DFT results

Formula; Space group; Theory; Remark; Mean distance from the Mn site to its 8 nearest neighbours [Å]
Mn13Co2; C2/m; r2SCAN; doubtful; 2.653